crystal  functional  remark  result
the reaction Ru(cyclo[CH2CHCHCHCHCH])(CO)3* → Ru(CO)3* + cyclo[CH2CHCHCHCHCH]* on Ru(10-15)  harmonic transition-state theory on rev-vdW-DF2  this method missed its lab check on barriers  lg(k_fwd/s⁻¹) at 200 °C 9.3; lg(k_fwd/s⁻¹) at 300 °C 10.0; lg(k_fwd/s⁻¹) at 400 °C 10.5; base-10 logarithm of the per-site reverse rate constant in s⁻¹ at 300 °C and unit coverages 1.5
*AlHI → *AlI + *H over Mo(110)  harmonic transition-state theory on r2SCAN+rVV10//rev-vdW-DF2  the same calculation in rev-vdW-DF2 missed its lab check on barriers; an adsorbate has partly split  lg(k_fwd/s⁻¹) at 200 °C 12.9; lg(k_fwd/s⁻¹) at 300 °C 12.9; lg(k_fwd/s⁻¹) at 400 °C 12.9